Simulation summary

compound & system & method & remark & result \\
\hline
H/Ge(001)-(2×1) & reaction GaCH3(g) + H* → GaH(CH3)* (insertion in a surface bond) at a surface Ge atom, 2.56 nm² cell & transition-state theory on rev-vdW-DF2//r²SCAN+rVV10 & not checked against measurements; a lower path may exist & log rate (base 10, s⁻¹ per free site) with the gas at 1 Torr as the initial state, at 300 °C 1.6; log rate (base 10, s⁻¹ per free site) with the gas at 1 Torr as the initial state, at 400 °C 1.8; log rate (base 10, s⁻¹ per free site) with the gas at 1 Torr as the initial state, at 500 °C 1.9; log10 of the surface reaction rate constant in s⁻¹, starting from the adsorbed state, at 300 °C 7.3; log10 of the surface reaction rate constant in s⁻¹, starting from the adsorbed state, at 400 °C 8.0; log10 of the surface reaction rate constant in s⁻¹, starting from the adsorbed state, at 500 °C 8.6 \\
clean Si(111)-2x2, adatom model & reaction PCl3(g) → PCl2* + Cl* (dissociative adsorption; PCl2 goes to the Si adatom and Cl to the Si rest atom) at an adatom and the nearest rest atom (bare Si and bare Si), 1.54 nm² cell & transition-state theory on RPBE//r²SCAN+rVV10 & r2SCAN+rVV10 missed its lab check on barriers & log rate (base 10, s⁻¹ per free site) with the gas at 1 Torr as the initial state, at 400 °C -1.8; log rate (base 10, s⁻¹ per free site) with the gas at 1 Torr as the initial state, at 600 °C -1.1; log rate (base 10, s⁻¹ per free site) with the gas at 1 Torr as the initial state, at 800 °C -0.6; log rate (base 10, s⁻¹ per free site) with the gas at 1 Torr as the initial state, at 1000 °C -0.2 \\
α-cristobalite SiO2(101) surface with 4.9 single silanol groups/nm² & reaction O-AlEt2* + N2O → O-AlEt(OEt)* + N2 (oxidant's insertion; following O-H* + AlEt3 → O-AlEt2* + C2H6; the grafted Al is bonded to one O and one OH of the surface), 1.63 nm² cell & transition-state theory on RPBE//r²SCAN+rVV10 & not checked against measurements & lg(r/s⁻¹) per vacant site for reaction from the gas phase at 100 °C and 1 Torr -19.7; lg(r/s⁻¹) per vacant site for reaction from the gas phase at 200 °C and 1 Torr -15.0; lg(r/s⁻¹) per vacant site for reaction from the gas phase at 300 °C and 1 Torr -12.0; lg(r/s⁻¹) per vacant site for reaction from the gas phase at 400 °C and 1 Torr -9.8 \\
bixbyite-structure In2O3(111) surface hydroxylated with 3.4 bridge-bonded OH per nm² & reaction OH* + MeOH → OMe* + H2O (surface group's replacement), 1.78 nm² cell & transition-state theory on rev-vdW-DF2//r²SCAN+rVV10 & not checked against measurements; the barrier may be largely the molecule's release from another site; the products lie above the transition state & log rate (base 10, s⁻¹ per free site) with the gas at 1 Torr as the initial state, at 400 °C 4.6; log10 of the surface reaction rate constant in s⁻¹, starting from the adsorbed state, at 100 °C 6.0; log10 of the surface reaction rate constant in s⁻¹, starting from the adsorbed state, at 200 °C 7.4; log10 of the surface reaction rate constant in s⁻¹, starting from the adsorbed state, at 300 °C 8.3; log10 of the surface reaction rate constant in s⁻¹, starting from the adsorbed state, at 400 °C 9.0 \\